Simulation summary

formula, case, theory, result
Co-decorated (20-21)[1-210] symmetric tilt grain boundary in hcp Ru, "substitutional at Ru site, 1.39 solute atoms/nm²", r2SCAN, shortest cobalt-ruthenium distance 2.33 Å; Q_Bader of solute Co 0.14 e; solute-induced expansion normal to the boundary (relative to the clean boundary) -0.03 Å
Co_Ru substitution at the Σ3 (111)[1-10] STGB in CsCl-type RuAl, solute coverage of 3.24 nm⁻², r2SCAN, shortest cobalt-ruthenium distance 2.29 Å; shortest cobalt-aluminum distance 2.49 Å; Q_Bader of solute Co -1.22 e; solute-induced expansion normal to the boundary (relative to the clean boundary) -0.09 Å